Simulation summary

Experiment gives bulk GaP (zincblende, F-43m) a smallest direct gap of 2.78 eV (300 K, at zone centre).
Q: What does revTPSS give for gallium(III) phosphide(100) surface (No. 136) (13.3 Å thick)?
A: The theoretical min. direct gap is 1.508 eV.